Q: What does HSE06 give for hexagonal MoRu$_{4}$Co (space group P$\bar{6}$m2, no. 187)?
A: The calculated band gap is 0.00 eV.

Q: What does HSE06 give for orthorhombic La$_{3}$AgAu (space group Cmcm, no. 63)?
A: The calculated band gap is 0.00 eV.

Task: estimate the PBEsol result for a film, in (110) orientation, of Pt$_{8}$Pd (~12 Å slab cut parallel to {100} of the cubic parent structure, with Ru occupying the outermost Pt sites).
Answer: calculated band gap 0.00 eV

Task: estimate the PBEsol result for YbCuAs2 (space group P4/nmm).
Answer: calculated band gap 0.00 eV